Simulation summary

r2SCAN+D3(BJ) predicts that Ir4SeO7 [R-3, no. 148] (closely spaced impurity pair) (remark: doubtful: it includes the strain energy of another functional's geometry) has an interaction energy of the pair (negative for attraction) of -1.414 eV.

r²SCAN gives the neutral Co_V defect in Ta2V3Co [R-3m, no. 166] (24 atoms per supercell) a mean outward shift of the defect site's first shell of neighbours of -0.033 Å and a largest shift of a host atom of 0.065 Å.

r²SCAN gives the Hg_Zn defect (site 3 of 6) in Mg2Zn6S5Se3 [P3m1, no. 156] (1-in-18 replacement) a substitution energy of 1.38 eV.

vdW-DF-cx gives Hf substituting for Y in YIrSi [Pnma] (25% Hf) a density of states within about 0.4 eV of the Fermi level of 0.433 states/eV per atom.

r²SCAN predicts that the Ga_Sn defect (6-fold site) in Nb10Sn7 [P-31m, no. 162] (1-in-14 replacement) has a density of states within about 0.4 eV of the Fermi level of 0.573 states/eV per atom.

r²SCAN predicts that GaAl4As2Sb3 [I-4m2, no. 119] (remark: doubtful) has a mean electron effective mass of 0.25 electron masses.

r2SCAN+SOC gives the (10-10) surface of Ca2Ag [P-62m] (7.1 Å film) (remark: doubtful: it includes the strain energy of another functional's geometry) a surface energy of 0.57 J/m².

HSE predicts that LaBiO2Se [P2_1/m, no. 11] has a mean distance from Se to its 11 nearest neighbours of 3.371 Å.

r²SCAN gives the (100) surface of Ca8Ga2Si [C2/m] (8.5 Å film) a work function of 2.72 eV.

r2SCAN+D3(BJ) predicts that In3Al3SeSTe4 [Cm, no. 8] has a formation energy of -0.52 eV per atom.

EAM (force field) predicts that the (001) surface plane of Ni2AuCu8 [C2/m, no. 12] (16.5 Å slab) has a surface energy of 1.85 J/m².

r²SCAN gives Y4AsPSe2 [P2/m, no. 10] a lattice constant a of 7.034 Å, a lattice constant b of 4.061 Å and a lattice constant c of 7.097 Å.